crystal, space group, theory, result
ScAl₄InN₆, #12, PET-MAD-S 1.6 (machine-learned potential), shear modulus (Hill average) 164.3 GPa; Young's modulus (Hill average) 400.1 GPa; highest zone-centre vibration of the computed cell 746.4 cm⁻¹; energy of mixing from Sc5InN6 and Al5InN6 in the C2/m structure 26.58 meV/atom; Poisson's ratio (Hill average) 0.218; longitudinal speed of sound in a polycrystal 9.443 km/s
MgZnGe₄O₁₀, #38, r²SCAN, shear modulus (Hill average) 76.37 GPa; Young's modulus (Hill average) 202.5 GPa; highest zone-centre vibration of the computed cell 864.1 cm⁻¹; energy of mixing from MgGe2O5 and ZnGe2O5 in the Cmcm structure 0.328 meV/atom; Poisson's ratio (Hill average) 0.325; longitudinal speed of sound in a polycrystal 7.477 km/s
Na2Sb2Te3Se, Pm, MACE-MPA-0+D3(BJ) (machine-learned potential), shear modulus (Hill average) 18.09 GPa; Young's modulus (Hill average) 46.11 GPa; highest zone-centre vibration of the computed cell 186.2 cm⁻¹; energy of mixing from NaSbTe2 and NaSbSe2 in the R-3m structure 5.299 meV/atom; Poisson's ratio (Hill average) 0.275; longitudinal speed of sound in a polycrystal 3.283 km/s
GaAl₂B₂N₅, #8, GGA-PBEsol, shear modulus (Hill average) 159.4 GPa; Young's modulus (Hill average) 394.0 GPa